Calculated properties

## Ni2SnIn (P4/mmm)
PBEsol results
near-Fermi-level density of states (DOS, window half-width ≈ 0.2 eV): 0.325 states/eV per atom
⟨v_F⟩: 7.121 10⁵ m/s
VRH shear modulus G: 33.76 GPa
VRH-averaged elastic modulus E: 93.28 GPa
elastic modulus C11: 182.3 GPa
elastic modulus C12: 96.66 GPa

## monoclinic CdS6Sn5 (C2/m), in the Pb5CdS6 lattice
GW (G₀W₀@r²SCAN) results
calculated electronic band gap: 0.69 eV